crystal  case  functional  shortest nonbonded distance from adsorbate F to surface Zn [Å]  largest change in C-F bond length on adsorption [Å]  largest change in C-H bond length on adsorption [Å]
CHF3/wz-ZnO(10-10), hydroxylated (terminal OH: 3.0 nm⁻², bridging OH: 3.0 nm⁻², H2O: 3.0 nm⁻²)  coverage 0.75 per nm², intact  r2SCAN+rVV10  3.08  0.008  -0.002